Simulation summary

vdW-DF-cx predicts that CuCa2GaTe4 in #121 has an electron effective mass m* of 0.17 m₀.
optB88-vdW predicts that ordered PbCd2Se1.5Te1.5 in #8 has an electron effective mass m* of 0.38 m₀.
rVV10 gives Sr2CdO2I2 in #12 an electron effective mass m* of 0.31 m₀.
r2SCAN gives CO2-III (at 6 GPa) an electron effective mass m* of 1.21 m₀.
mBJ predicts that ordered Al0.8Ga0.2P in #82 (on the lattice of Al4GaAs5) (remark: doubtful) has an electron effective mass m* of 0.42 m₀.
PBEsol predicts that RbSeO2F in P21/m (-1.6% biaxial strain in the (001) plane) (remark: doubtful) has an electron effective mass m* of 0.98 m₀.
mBJ predicts that Li5HF4 in #166 (+3% biaxial strain in the (0001) plane) has an electron effective mass m* of 0.91 m₀.
N12 predicts that BaHSeBr in P63mc (remark: doubtful) has an electron effective mass m* of 0.81 m₀.
SCAN+rVV10 gives ordered CsCaAs0.5Sb0.5 in #99 (on the lattice of Cs2Sr2AsSb) an electron effective mass m* of 0.23 m₀.
PBEsol predicts that ordered Mg0.75Zn0.25O in #65 has an electron effective mass m* of 0.30 m₀.
optPBE-vdW predicts that C10HgMn2O10 in #2 (at 4.5 GPa) (remark: doubtful) has an electron effective mass m* of 2.29 m₀.
r2SCAN predicts that Ca2BiTaO6 in Fm-3m has an electron effective mass m* of 0.62 m₀.
TASK predicts that C26H12S8 in #2 (remark: doubtful) has an electron effective mass m* of 3.49 m₀.
LDA gives LiNbO3-type MgTiO3 in R3c (+2.25% uniaxial strain along [1-100], other dimensions held) (remark: doubtful) an electron effective mass m* of 2.03 m₀.
rev-vdW-DF2 predicts that SOBr2 in #11 has an electron effective mass m* of 1.93 m₀.
r2SCAN gives Cd3Be2SSe4 in #160 an electron effective mass m* of 0.17 m₀.
LDA predicts that CdClI in #11 (+3.6% uniaxial strain along [001]) has an electron effective mass m* of 0.29 m₀.
AK13 gives AsOF in P21 an electron effective mass m* of 1.47 m₀.
r2SCAN predicts that Ba2SrCl6 in #189 has an electron effective mass m* of 0.59 m₀.
PBEsol gives Cs2PdO2 in #71 an electron effective mass m* of 1.12 m₀.
rev-vdW-DF2 gives NOBrF4 in #108 (at 1 GPa) an electron effective mass m* of 2.23 m₀.
WC gives davemaoite (CaSiO3) in #221 an electron effective mass m* of 0.49 m₀.
r2SCAN+D3(BJ)-ATM predicts that LiH4PCO3 in #14 (+2.4% uniaxial strain along [010]) has an electron effective mass m* of 0.61 m₀.
LDA gives a sheet of Sn4Se3Te (remark: doubtful) an electron effective mass m* of 0.08 m₀.
PBEsol gives CaIn2I4 in C2/m an electron effective mass m* of 0.59 m₀.
r2SCAN+rVV10 gives CdNi2Br6 in #162 (remark: doubtful) an electron effective mass m* of 1.88 m₀.
MS0 predicts that YScOS2 in P4/nmm has an electron effective mass m* of 0.48 m₀.
r2SCAN gives Ba2LaTaO6 in #148 (-1.5% biaxial strain in the (11-20) plane, other dimensions held) (remark: doubtful: the cells may differ in a second way, such as a distortion that only some of them made, so their differences needn't come from the stated change) an electron effective mass m* of 0.76 m₀.
rev-vdW-DF2 predicts that AgH4WNS4 in #82 has an electron effective mass m* of 2.07 m₀.
r2SCAN+D3(BJ) gives C23H12F3NO6S4 in #2 an electron effective mass m* of 4.85 m₀.
rVV10 predicts that C3Cl3N3 in C2/c (at 8 GPa) has an electron effective mass m* of 2.68 m₀.
AM05 predicts that ZnN6 in #5 (-2% biaxial strain in the (001) plane) (remark: doubtful) has an electron effective mass m* of 1.59 m₀.